Computed values

Ti(CH3)Cl3* + H* → Ti(CH3)Cl2* + HCl* over the Al-terminated γ-TiAl (110) surface
functional: harmonic transition-state theory on RPBE//rev-vdW-DF2
remark: may include the slab's own magnetism
log10 of the forward rate constant in s⁻¹ (200 °C, per site at unit coverages): -6.5
log10 of the forward rate constant in s⁻¹ (300 °C, per site at unit coverages): -2.8
log10 of the forward rate constant in s⁻¹ (400 °C, per site at unit coverages): -0.2
log10 of the backward rate constant in s⁻¹ (300 °C, per site at unit coverages): 10.2

H transfer from adsorbed SiH2OC(CH3)(CHC(CH3)(O)) to the Si-terminated (011) surface of MnP-type RhSi (lattice constants b < a < c) to form SiHOC(CH3)(CHC(CH3)(O))* and H*
functional: harmonic transition-state theory on optB88-vdW//rev-vdW-DF2
remark: the same calculation in rev-vdW-DF2 missed its lab check on barriers
log10 of the forward rate constant in s⁻¹ (200 °C): 11.0
log10 of the forward rate constant in s⁻¹ (300 °C): 11.4
log10 of the forward rate constant in s⁻¹ (400 °C): 11.7
log10 of the backward rate constant in s⁻¹ (300 °C, per site at unit coverages): 9.4